{"compound": "trigonal ZnHfN2 (11-20) surface", "space_group": "P3m1", "system": "8.1 Å thick layer", "method": "HSE12", "remark": "doubtful: it includes the strain energy of another functional's geometry", "surface energy per unit area [J/m²]": 1.74}
{"compound": "tetragonal TaNb2Si2 (1 0 0) surface", "space_group": "P4/mbm", "system": "6.7 Å thick layer", "method": "PET-OMat-S (machine-learned potential)", "surface energy per unit area [J/m²]": 2.46}
{"compound": "HfCoSi", "space_group": "P4/nmm", "system": "(100) surface, 9.2 Å film", "method": "SevenNet-l3i5 (machine-learned potential)", "surface energy per unit area [J/m²]": 2.10}
{"compound": "Fe2Ir5Ni2", "space_group": "C2/m", "system": "(001) surface, 11.1 Å film", "method": "PET-OMat-S (machine-learned potential)", "remark": "not the ground state", "surface energy per unit area [J/m²]": 2.51}